a-SiO2 with an OH site density of 4.1 sites/nm², tetrakis(ethylmethylamido)hafnium adsorbed on a full inhibitor layer of butylphosphonic acid (bound by BuPO3H2 + OH* → PC4H10O3* + H2O; 3.4 per nm²), less one molecule per cell,, 1.45 nm² periodic slab model | ωB97M-V//r²SCAN+rVV10 (remark: not checked against measurements; one patch of a glass that a learned potential made; the slab has a lower form) | molecular E_ads, negative for exothermic adsorption: -1.87 eV